Calculated properties

| compound | symmetry | system | functional | remark | result |
|---|---|---|---|---|---|
| Ruddlesden-Popper Sr2HfO4 | - | stress-free, space group P42/ncm, the ideal Ruddlesden-Popper cell's axes a ≤ b | PBEsol on r2SCAN+rVV10 geometries | this method missed its lab check | ε_∞,aa 4.09; relative permittivity at optical frequencies for E ∥ b 4.09; c-axis electronic dielectric constant 4.09 |
| pair of substitutional N atoms on adjacent top and bottom Se sites in freestanding monolayer 2H-WSe₂ | - | - | hybrid DFT (HSE06) | such values missed their lab check | (0/-) charge transition level above the VBM 1.34 eV; (0/-) charge transition level below the CBM 0.73 eV; ε(0/-1) vs. vacuum -4.13 eV; (-/2-) charge transition level above the VBM 1.71 eV; (-/2-) charge transition level below the CBM 0.37 eV; ε(-1/-2) vs. vacuum -3.77 eV |
| β-Si3N4 | P63/m | P on Si's site, charge -2, spin 1/2, about C1 symmetry, nucleus: N with 2 Si at 1.64 Å, 2.45 Å from the atom with the most spin | hybrid DFT (HSE06) | this charge is never the stable one | atomic p spin population ρ_p (PAW sphere) 0.058 electrons |
| the gas-phase dissociative electron attachment e⁻ + LaOBr → LaO⁻ + Br | - | - | CCSD(T)//ωB97X-D3(BJ) | not checked against measurements | thermochemical threshold E_th(0 K) 3.17 eV |
| B in place of Al paired with O in place of N at the 180° domain wall on (11-20) in wurtzite AlN | - | the armchair inversion boundary, charge +1, defect at (0.333, 0.667, 0) and (-0.333, 0.333, 0) of the non-polar parent's cell, one defect per 107 Å² of wall | PBEsol on r2SCAN+rVV10 geometries | not checked against measurements; uncorrected for its images' field, which can attract the wall | defect binding energy at the domain wall, where positive values favor binding 0.435 eV; abs(E_domain 1 − E_domain 2) of the defect 0.000 eV |
| Ge(100)-(2×1), with one H on each dimer atom | - | etch step (*Ge)GeF3 + H2O(g) → *GeH + GeF3(OH)(g) (H2O breaking the last Ge-Ge back bond; once the site has reacted with 2 HF), 1.28 nm² cell | HSE06-D3(BJ)//r2SCAN+rVV10 | not checked against measurements; may include the relief of strain in an etched pit | overall reaction energy (isolated reactants to isolated products) 0.65 eV; reaction energy from separated reactants to adsorbed products 0.19 eV; E_des of the gaseous product 0.47 eV |
| amorphous SiO₂ with 4.1 OH groups/nm² | - | C atom (in C3H7ClSi; bonded to 2 H and 2 C) of the adsorbed product of the step O-H* + O-Si(nPr)Cl2* → (O)2Si(nPr)Cl* + HCl (earlier: Si(nPr)Cl3 binds at O-H and loses Cl as HCl), at a coverage of 0.69/nm² | r2SCAN ΔSCF on r2SCAN+rVV10 geometries | not checked against measurements; one small patch, and a learned potential made the glass; the surface is metastable, as it has a lower form; the product may have lower forms | core-level C 1s binding-energy shift (relative to C bonded to 2 H and 2 C in gaseous Si(nPr)Cl3) -0.53 eV; initial-state part of the C 1s shift (relative to C bonded to 2 H and 2 C in gaseous Si(nPr)Cl3) 0.05 eV; final-state (screening) part of the C 1s shift (relative to C bonded to 2 H and 2 C in gaseous Si(nPr)Cl3) -0.58 eV |
| amorphous 2:2:1 indium-gallium-zinc oxide | - | O atom (bonded to 1 In, 1 Ga and 1 Zn; to 2 In, 1 Ga and 1 Zn without the defect; 3.75 Å from the defect) at interstitial H (charge +1; as a hydroxyl; nearest metals Ga at 2.3 Å, Ga at 2.4 Å, Ga at 2.6 Å, Zn at 2.7 Å and In at 2.7 Å) | DFT (r2SCAN) | not checked against measurements; a learned potential made the glass; without the cell's charged background, about 0.2 eV higher per unit of positive charge; with the core hole its sign may differ | O 1s BE shift (initial state only) vs. mean O BE of the defect-free film -0.24 eV; O 1s binding energy shift in the initial-state approximation, relative to the same atom without the defect -0.01 eV |
| indium gallium zinc oxide | #10 | Cr dopant on a Ga site, Ga and Zn ordered in rows, charge +2, spin 1/2, about Cs symmetry, nucleus: Cr with 5 O at 1.63 to 2.15 Å, part of the defect and with the most spin | r2SCAN on HSE06 geometries | transition-metal guests' couplings missed their lab check; the orbital term is left out, and may be large; in a test radical the isotropic part was over 25% off the all-electron value | b(⁵³Cr) (hyperfine convention A∥ = a_iso + 2b) 24.5 MHz |
| free pair of neutral arsenic and tellurium atoms | - | lowest-energy electronic solution found, head-on encounter, energy as E_CM | scalar-relativistic r2SCAN | not checked against measurements | r_min(E = 1 eV) 1.884 Å; r_min(E = 3 eV) 1.813 Å; r_min(E = 10 eV) 1.656 Å; r_min(E = 30 eV) 1.440 Å; r_min(E = 100 eV) 1.155 Å; r_min(E = 300 eV) 0.909 Å |
| gas-phase reaction Zr(NMe2)4 + H2S → Zr(NMe2)3(SH) + HNMe2 | - | - | PBE0-D3(BJ) | - | magnitude of the imaginary vibrational frequency at the first-order saddle point 397 1/cm; R_TS(S-H) for bond breaking 1.491 Å; R_TS(Zr-N) for bond breaking 2.140 Å; N-H distance of the forming bond at the TS 1.551 Å; Zr-S distance of the forming bond at the TS 3.102 Å |
| CH₂CHC* → CHCHC* + H* on the Mo/Si-terminated (110) surface of tetragonal MoSi₂ | - | - | r2SCAN+rVV10//rev-vdW-DF2 | not checked against measurements | surface reaction energy ΔE, each adsorbate in its own cell 0.05 eV |